Computed values

GGA-PBEsol run on polar orthorhombic (Pca21) HfO2 with Nb on 6.25% of the cation sites and N on 3.12% of the anion sites, stress-free, one quasi-random Hf30Nb2O62N2 cell (remark: not checked against measurements) finished: cell parameter a = 5.228 Å, cell parameter b = 5.008 Å, c-axis lattice parameter = 5.040 Å